Calculated properties

According to optB86b-vdW, an antiparallel bilayer of InSe sliding from AbbA BaaB to AbbA CbbC stacking (sites lettered from the bottom, anions in capitals) (remark: not checked against measurements) has a lattice constant (fixed at the lone layer's) of 4.022 Å.